Calculated properties

crystal; symmetry; system; method; result
NiRh2LaB; P2/m; Co substitutional on Ni, 1 in 6; DFT (r2SCAN); "a-axis lattice constant 4.075 angstrom; lattice constant b 4.258 angstrom; c-axis length 4.260 angstrom; mean dopant–neighbour distance over the 2 closest atoms 2.003 angstrom; relative change in mean atomic volume -0.280 %"
PtPdCuSn; I-4m2; Mn substituting for Pt, 1 in 8; DFT (r2SCAN); "a-axis lattice constant 4.065 angstrom; c-axis length 7.478 angstrom; mean dopant–neighbour distance over the 12 closest atoms 2.784 angstrom; relative change in mean atomic volume 0.191 %"